Computed values

BEEF-vdW on rev-vdW-DF2 geometries gives an ordered monolayer of the carboxylic acid C13H26O2 (R-COOH → RCOO* + ½ H2, R = dodecyl) on bare Pt(111) (3.75 molecules per nm², 1 per cell) (remark: this kind of calculation missed its lab check; such changes were mostly too negative) a work function shift ΔΦ on coating of -1.69 eV.

BEEF-vdW on rev-vdW-DF2 geometries predicts that an ordered monolayer of the carboxylic acid C12H24O2 (R-COOH → RCOO* + ½ H2, R = undecyl) on clean Ir(111) (4.49 molecules per nm², 2 per cell) (remark: this kind of calculation missed its lab check; such changes were mostly too negative) has a work function shift ΔΦ on coating of -1.85 eV.

optB88-vdW on rev-vdW-DF2 geometries gives an ordered monolayer of the silanetriol C4H12O3Si (O-H* + R-Si(OH)3 → O-Si(OH)2R* + H2O, R = butyl) on hydroxylated wurtzite ZnO(0001), with 5.6 bridging OH per nm² (3.7 molecules per nm², 2 per cell) (remark: this kind of calculation missed its lab check; the polar slab has an unscreened field; such changes were mostly too negative; the silanes aren't cross-linked; protons moved, so the layer isn't quite the equation's product; includes a rearrangement of the surface) a coating-induced vacuum level shift without band bending of 2.07 eV.

r2SCAN+rVV10 on rev-vdW-DF2 geometries gives an ordered monolayer of the alkyne C12H5F17 (R-C≡CH → RCC* + ½ H2, R = 1H,1H,2H,2H-perfluorodecyl) on clean Ta(110) (2.61 molecules per nm², 1 per cell) (remark: this kind of calculation missed its lab check; such changes were mostly too negative) a work function shift ΔΦ on coating of -0.19 eV.